T-phase (P42/nmc) HfO2 (101) film with 6 layers of metal ions and vacuum on both sides, planes indexed in a 3.6 × 3.6 × 5.2 Å lattice, bare surfaces, 1 magnesium replacing hafnium and 1 oxygen vacancy per 45 Å² cell, dopants in the middle of the film by r²SCAN on r²SCAN+rVV10 geometries (remark: not checked against measurements; includes the doped film's leaving its phase) → solution energy (taking up rock-salt MgO and giving off monoclinic HfO2) -0.231 eV per Mg, magnitude of the change in the vacuum-level step ΔE_vac due to doping 0.14 eV
free-standing α-Al2O3(10-10) slab (corundum, R-3c) with 8 cation layers, indexed on a 4.8 × 4.8 × 13.0 Å cell, 2×1 cell, bare, doped with 2 Mg for Al and 1 O vacancy per 123 Å² cell, dopants in the outermost cation layer by r²SCAN+rVV10 (remark: not checked against measurements) → solution energy (taking up rock-salt MgO and giving off corundum) 0.012 eV per Mg, dopant-induced shift in the vacuum-level step ΔE_vac (dopant side minus far side) -0.79 eV